Zn3Se2S in #36 | PET-MAD-S 1.6 (machine-learned potential) | energy of mixing from ZnS and ZnSe in the P63mc structure: 5.202 meV/atom
Zn6Se5S in P31m | hybrid DFT (HSE06) (remark: doubtful: it includes the strain energy of another functional's geometry) | energy of mixing from ZnS and ZnSe in the P63mc structure: 3.217 meV/atom